Computed values

GGA-PBE predicts that orthorhombic MnFeCoNi [Pmmm] (2/2 superlattice) has a mean distance from Ni to its 8 nearest neighbours of 2.469 Å.
GGA-PBEsol predicts that MnFe3Ni3Co [Pmm2] (2 + 2 superlattice) has a mean distance from Ni to its 8 nearest neighbours of 2.422 Å.